DFT results

| Compound | System | Method | Remark | Zinc-67 quadrupolar coupling C_Q [MHz] |
|---|---|---|---|---|
| low-density non-crystalline InGaZnO4 (mass density 4.75 g/cm³) | Zn atom (bonded to 3 O; to 4 O without the defect; 3.00 Å from the defect) at an O vacancy (charge +2; the missing O was bonded to 2 Ga and 1 Zn; nearest metals Ga at 2.5 Å, Ga at 2.9 Å, Zn at 3.0 Å, Ga at 3.6 Å and In at 3.8 Å) | HSE06 on r2SCAN geometries | such values missed their lab check; a learned potential made the glass | 50.2 |